Computed values

fluorinated (-111) facet of m-HfO$_{2}$ carrying 18.3 F per square nanometre, ligand transfer F* + Zn(CH3)2 → CH3* + ZnF(CH3), which hands CH3 to a top Hf atom (originally bonded to 5 F and 3 O), 1.31 nm² cell
functional: rev-vdW-DF2//r2SCAN+rVV10
remark: not checked against measurements; the starting site has a lower form; the surface is metastable, as it has a lower form
initial-state adsorption energy E$_{ads}$ (negative values indicate binding): -0.31 eV
energy of the separated products relative to the separated reactants: 1.19 eV
reaction energy before product desorption, relative to the separated reactants: -0.32 eV
E$_{des}$ of the gaseous product: 1.52 eV

reaction TiBr4* + Si* → TiBr3* + SiBr* on Si-terminated TiSi(210) (axes b < c < a)
functional: RPBE//rev-vdW-DF2
activation barrier with respect to the separately adsorbed reactants: 0.41 eV